Compound; Case; Functional; Remark; net spin magnetization summed over all Hf sites [electrons]; net spin magnetization summed over all O sites [electrons]; net spin magnetization summed over all Sr sites [electrons]
ferroelectric orthorhombic HfO2; point defect Sr(Hf), q = -1, S = 1/2, approximately C1 symmetry; r2SCAN on HSE06 geometries; "this charge is never the stable one; the electron may be partly the host's own"; -0.02; 1.00; 0.02